{"formula": "monoclinic CrRhTa₂V₂", "sg": "Cm", "xc": "optB88-vdW", "remark": "doubtful: it includes the strain energy of another functional's geometry", "formation energy [eV/atom]": -0.15}
{"formula": "orthorhombic AsNiV", "sg": "Pnma", "case": "+2% uniaxial strain along [100]", "xc": "PET-MAD-S 1.6 (machine-learned potential)", "energy relative to the unstrained cell [meV/atom]": 2.398, "uniaxial stress, positive in tension [GPa]": 3.125}
{"formula": "monoclinic BrH₃LiN", "sg": "P2₁", "xc": "LDA", "computed band gap [eV]": 4.33}
{"formula": "tetragonal Fe₆InSb", "sg": "P4/mmm", "case": "+3.6% biaxial strain in the (001) plane, other dimensions held", "xc": "HSE06", "magnetic moment [μB/atom]": 2.24}